First-principles data

When trigonal Rh₂Co₃Ni intermetallic (P3m1) is calculated with vdW-DF-cx, the density of states within about 0.2 eV of the Fermi level is 1.231 states/eV per atom, the spin polarisation near the Fermi level is -19.21 % and the largest spin moment on one atom is 1.653 μB.

When the (110) face of tetragonal RhCu₈ intermetallic (I4/mmm) (5.4 Å thick film) is calculated with PBEsol, the density of states within about 0.2 eV of the Fermi level is 0.462 states/eV per atom.

We ran MVS on the (001) face of tetragonal CrNi₂ intermetallic (I4/mmm) (16.0 Å thick film) and found that its density of states within about 0.2 eV of the Fermi level is 1.189 states/eV per atom.

We ran r2SCAN on the (110) face of tetragonal MgSc₂Zn intermetallic (P4mm) (6.6 Å thick film) and found that its density of states within about 0.2 eV of the Fermi level is 1.026 states/eV per atom.